First-principles data

Task: estimate the HSE06-D3(BJ)//r2SCAN+rVV10 result for the reaction Ni* + SiCl4(g) → [1 Si in Ni's place, with 2 Cl adsorbed]* + NiCl2(g) at a top Ni atom (originally bonded to 5 O) on clean NiO(100) (1.38 nm² surface cell) (remark: not checked against measurements).
Answer: reaction energy of the conversion -0.82 eV

Task: estimate the HSE06-D3(BJ)//r2SCAN+rVV10 result for the reaction Ca* + TiCl4(g) → [1 Ti in Ca's place, with 2 Cl adsorbed]* + CaCl2(g) at a top Ca atom (originally bonded to 5 O) on clean CaO(100) (1.37 nm² surface cell) (remark: not checked against measurements).
Answer: reaction energy of the conversion -2.48 eV

Q: What does HSE06-D3(BJ)//r2SCAN+rVV10 give for the reaction Hf* + TaF5(g) → [1 Ta in Hf's place, with 1 F adsorbed]* + HfF4(g) at a top Hf atom (originally bonded to 6 O) on bare m-HfO2(-111) surface (1.31 nm² surface cell) (remark: not checked against measurements)?
A: The reaction energy of the conversion is -0.71 eV.

Q: What does RPBE//r2SCAN+rVV10 give for the reaction Y* + SiCl4(g) → [1 Si in Y's place, with 1 Cl adsorbed]* + YCl3(g) at a top Y atom (originally bonded to 5 O) on bare bixbyite Y2O3(111) surface (1.94 nm² surface cell) (remark: not checked against measurements)?
A: The reaction energy of the conversion is -1.69 eV.